r2SCAN meta-GGA predicts that LuYO2(O2) (Cm) has a NLO coefficient d_powder of 0.76 pm/V, a maximum second-order NLO coefficient d for co-polarized fundamental and SH waves of 1.70 pm/V and a Miller's delta of 0.031 pm/V.
r2SCAN meta-GGA gives BiMgO2F (P4mm) a NLO coefficient d_powder of 3.03 pm/V, a maximum second-order NLO coefficient d for co-polarized fundamental and SH waves of 5.03 pm/V and a Miller's delta of 0.138 pm/V.
r2SCAN meta-GGA predicts that BeGeAsP (Cc) has a NLO coefficient d_powder of 34.1 pm/V, a maximum second-order NLO coefficient d for co-polarized fundamental and SH waves of 58.3 pm/V and a Miller's delta of 0.042 pm/V.
r2SCAN meta-GGA predicts that Sr2BiIn3O8 (R3m) has a NLO coefficient d_powder of 5.25 pm/V, a maximum second-order NLO coefficient d for co-polarized fundamental and SH waves of 10.5 pm/V and a Miller's delta of 0.170 pm/V.
r2SCAN meta-GGA gives Ag2Al2Te3Se (C2) a NLO coefficient d_powder of 29.5 pm/V, a maximum second-order NLO coefficient d for co-polarized fundamental and SH waves of 46.1 pm/V and a Miller's delta of 0.120 pm/V.
r2SCAN meta-GGA predicts that Ag3TaS4 (P-43m) has a NLO coefficient d_powder of 2.40 pm/V, a maximum second-order NLO coefficient d for co-polarized fundamental and SH waves of 3.29 pm/V, an optical index n of 2.135 and a Miller's delta of 0.053 pm/V.
r2SCAN meta-GGA predicts that LiSi2N3 (Cmc21) has a NLO coefficient d_powder of 0.97 pm/V, a maximum second-order NLO coefficient d for co-polarized fundamental and SH waves of 1.52 pm/V and a Miller's delta of 0.035 pm/V.
r2SCAN meta-GGA predicts that Sr4OI6 (P63mc) has a NLO coefficient d_powder of 1.01 pm/V, a maximum second-order NLO coefficient d for co-polarized fundamental and SH waves of 1.10 pm/V and a Miller's delta of 0.041 pm/V.
r2SCAN meta-GGA gives ZnGaON (Pmc21) a NLO coefficient d_powder of 3.28 pm/V, a maximum second-order NLO coefficient d for co-polarized fundamental and SH waves of 7.79 pm/V and a Miller's delta of 0.054 pm/V.
r2SCAN meta-GGA gives tetragonal ZnP2 a NLO coefficient d_powder of 0.00 pm/V and a maximum second-order NLO coefficient d for co-polarized fundamental and SH waves of 0.00 pm/V.
r2SCAN meta-GGA gives 3R-WS2 (R3m) a NLO coefficient d_powder of 16.7 pm/V, a maximum second-order NLO coefficient d for co-polarized fundamental and SH waves of 23.5 pm/V and a Miller's delta of 0.018 pm/V.
r2SCAN meta-GGA gives Ag5BiF8 (I-4) a NLO coefficient d_powder of 0.97 pm/V, a maximum second-order NLO coefficient d for co-polarized fundamental and SH waves of 1.33 pm/V and a Miller's delta of 0.043 pm/V.
r2SCAN meta-GGA predicts that CuGa5S8 (P-42m) has a NLO coefficient d_powder of 13.2 pm/V, a maximum second-order NLO coefficient d for co-polarized fundamental and SH waves of 18.0 pm/V and a Miller's delta of 0.097 pm/V.
r2SCAN meta-GGA predicts that half-Heusler TiRhSb (F-43m) has a NLO coefficient d_powder of 11.1 pm/V, a maximum second-order NLO coefficient d for co-polarized fundamental and SH waves of 15.1 pm/V, an optical index n of 4.157 and a Miller's delta of 0.003 pm/V.
r2SCAN meta-GGA gives YAl3N4 (Cm) a NLO coefficient d_powder of 7.64 pm/V, a maximum second-order NLO coefficient d for co-polarized fundamental and SH waves of 13.3 pm/V and a Miller's delta of 0.118 pm/V.
r2SCAN meta-GGA gives hexagonal Ga2S3 a NLO coefficient d_powder of 8.91 pm/V, a maximum second-order NLO coefficient d for co-polarized fundamental and SH waves of 19.4 pm/V and a Miller's delta of 0.100 pm/V.